Crystal & Symmetry & Case & Functional & Remark & Result \\
\hline
GaMn2Ta & P4/mmm & +3.6% biaxial strain in the (001) plane, other dimensions held & rMS-RPBEl & doubtful & strain energy per atom 53.58 meV/atom; mean in-plane stress σ∥ (positive = tensile) 3.088 GPa \\
CuMnO2 & P-1 & +2% biaxial strain in the (001) plane & r2SCAN meta-GGA & doubtful & strain energy per atom 5.263 meV/atom \\